DFT results

Crystal, Symmetry, Case, Functional, Remark, net spin moment [μ_B/atom], experiment
BiVCl6, R-3, +1% uniaxial strain along [0001], HSEsol, -, 0.25, -
Mn3Ir, I4/mmm, -, GGA-PBEsol, -, 0.34, -
Pt3Ni4Cu, I4/mmm, at 15 gigapascals, r²SCAN, doubtful, 0.49, -
beta-manganese monoboride, -, uniaxial strain ε = +1.5% along [010], r²SCAN, -, 1.00, unstrained MnB (Pnma): saturation moment per atom = 0.96 μB (extrapolated to 0 K)
TiVSTe3, P3m1, same cell size and shape as TiTaSTe3, optB86b-vdW, -, 0.21, -
CrFeCo4Al2, R-3m, -, HSE06, -, 1.20, -
Ir3Co4, Immm, at 3 gigapascals, r²SCAN, -, 1.43, -
TmMg3, Pm-3m, -, PBEsol+SOC, -, 0.27, -
Mg2ZrMnN4, P2/m, same cell size and shape as Mg2ZrTiN4, LAK, -, 0.37, -
BaV2SnO6, P4/mmm, -, LDA+SOC, -, 0.04, -
ZrCo5, F-43m, -, HSE06, "doubtful: the run may have ended in a false, metastable or unconverged electronic or spin state", 1.36, -
Co3RuAg6Cu6, Pm, -, r²SCAN, -, 0.42, -
α-oxygen, -, (100)-plane biaxial strain: -3%, rVV10+SOC, -, 1.00, -
Y4Co3Pt, P4/mmm, -, PBEsol+SOC, -, 0.15, -
ZrRuCo4, F-43m, -1% biaxial strain in the (001) plane, GGA-PBEsol, -, 1.05, -
CrHfF6, I4/mmm, spins alternating (110) planes, SCAN+rVV10, -, 0.00, -
Ni2Cu5, R-3m, -, GGA-PBEsol, -, 0.12, -
CmPt2, Fd-3m, -, N12, -, 2.30, -
MnC2N2S2, C2/m, spins parallel, HSE06+D3(BJ), -, 0.71, -
RuNiSi, P4/nmm, -, AM05+SOC, -, 0.23, -
C30H16N9, P-1, at 2 gigapascals, BEEF-vdW, -, 0.00, -
Mn2Co2Pd2GaAl, P-4m2, -, r2SCAN+rVV10, -, 1.27, -
Ta3MoCo2Cu2, P4mm, -, WC, -, 0.18, -
GdMoO4, I4_1/amd, -, GGA-PBEsol, -, 1.01, -